Calculated properties

Formula, Symmetry, Theory, Remark, Mean interatomic distance between magnesium and its 10 nearest neighbouring atoms [Å], Mean interatomic distance between cadmium and its 10 nearest neighbouring atoms [Å]
Co2CdMgLi4N4, "Pm, #6", r²SCAN, not the ground state, 2.395, 2.459